First-principles data

PBEsol ΔSCF on r2SCAN+rVV10 geometries run on bare (010)-oriented β-Ga2O3 surface, surface Ga atom (bonded to 3 O, and to N of the adsorbate; 0.1 Å below the adsorbate-free surface's top heavy atom) beside intact adsorbed pyridine, adsorbed at a surface density of 0.73 × 10¹⁴ per cm² (remark: its lab check passed, but had no case like this; the surface is metastable, as it has a lower form) finished: core-level Ga 2p3/2 binding-energy shift (relative to the substrate's own line) = -0.06 eV
RPBE ΔSCF on r2SCAN+rVV10 geometries run on bare TiN(100), Ga atom (in C4H10Ga; bonded to 2 C, and to N and Ti of the surface) of the adsorbed product of the step GaEt3 → GaEt2* + Et*, coverage 0.86 per nm² (remark: not checked against measurements; the product may have lower forms) finished: core-level Ga 2p3/2 binding-energy shift (relative to Ga bonded to 3 C in gaseous GaEt3, after adding the adsorbate-free surface's work function) = -3.76 eV
PBEsol ΔSCF on r2SCAN+rVV10 geometries run on bare GaN (10-10) substrate, Ga atom (in CH3Ga; bonded to C, and to 2 N and Ga of the surface) of reacted GaMe3 (split into CH3Ga (on Ga and N) and 2 × CH3 (on Ga)), adsorbed at a surface density of 1.01 × 10¹⁴ per cm² (remark: its lab check passed, but had no case like this; other products may be lower) finished: core-level Ga 2p3/2 binding-energy shift (relative to the substrate's own line) = 1.47 eV
HSE06 ΔSCF on r2SCAN+rVV10 geometries run on β-Si3N4(0001) with 6.0 OH and 6.0 NH per nm², Ga atom (bonded to 3 C, and to O of the surface) of intact adsorbed GaMe3, coverage 0.67 per nm² (remark: not checked against measurements; the surface is metastable, as it has a lower form) finished: core-level Ga 2p3/2 binding-energy shift (relative to Ga bonded to 3 C in gaseous GaMe3) = -1.17 eV
HSE06 ΔSCF on r2SCAN+rVV10 geometries run on bare In0.5Ga0.5As (110) substrate, surface Ga atom (bonded to 3 As, and to O of the adsorbate; 0.5 Å below the adsorbate-free surface's top heavy atom) beside intact adsorbed hexafluoroacetylacetone (enol), adsorbed at a surface density of 0.69 × 10¹⁴ per cm² (remark: its lab check passed, but had no case like this; the alloy is an ordered stand-in) finished: core-level Ga 2p3/2 binding-energy shift (relative to the substrate's own line) = -0.20 eV
PBEsol ΔSCF on r2SCAN+rVV10 geometries run on a-InGaZnO4 (6.9 OH/nm²), surface Ga atom (bonded to 4 O, and to F of the adsorbate; 1.1 Å below the adsorbate-free surface's top heavy atom) beside the adsorbed product of the step O-H* + O-MoF5* → (O)2MoF4* + HF (earlier: MoF6 binds at O-H and loses F as HF), adsorbed at a surface density of 0.86 × 10¹⁴ per cm² (remark: its lab check passed, but had no case like this; one small patch, and a learned potential made the glass; the surface is metastable, as it has a lower form; the product may have lower forms) finished: core-level Ga 2p3/2 binding-energy shift (relative to the substrate's own line) = 0.80 eV
HSE06 ΔSCF on r2SCAN+rVV10 geometries run on bare GaAs (110) substrate, surface Ga atom (bonded to 3 As, and to N of the adsorbate; 0.2 Å below the adsorbate-free surface's top heavy atom) beside the adsorbed product of the step N2H4 → NHNH2* + H* (N2H4 dissociates at a bond to H), adsorbed at a surface density of 0.74 × 10¹⁴ per cm² (remark: its lab check passed, but had no case like this; the product may have lower forms) finished: core-level Ga 2p3/2 binding-energy shift (relative to the substrate's own line) = -0.05 eV